First-principles data

At the DFT-PBE level, BaCoSnTe4 [I-4] shows a cell parameter a of 8.774 Å, a c-axis length of 6.559 Å, a ρ of 5.429 g/cm^3 and a mean NN distance of 2.775 Å. According to DFT-PBEsol, BaHg₂As₂ [I4/mmm] (-1.2% uniaxial strain along [110]) has a mean lateral strain ε_lat of 0.377 %.